First-principles data

According to r2SCAN+U, Mn2Gd2O7 (Imma, orthorhombic) has a maximum magnetic moment on an individual atom of 6.87 μ_B, a Js of 1.87 T and an energy gain of the FM state over the most stable alternative spin configuration of 2 meV per magnetic atom. At the DFT-r2SCAN level, WBO4 (I4_1/amd, tetragonal) shows a formation energy per atom of -2.3 eV/atom.